Task: estimate the hybrid DFT (HSE06) result for Pd on C's site in C [Fd-3m] (charge -2, spin 1, about C3v symmetry, nucleus: C with 4 C at 1.47 to 1.56 Å, 2.66 Å from the atom with the most spin, mean of 3 alike).
Answer: isotropic ¹³C hyperfine coupling constant -6.28 MHz, ¹³C anisotropic hyperfine parameter b (A∥ = a + 2b) 0.46 MHz, spin density integrated over the atom's Voronoi cell -0.004 electrons, site-projected net spin of s character (PAW sphere) -0.002 electrons and l = 1 component of the spin population in the atom's PAW sphere -0.009 electrons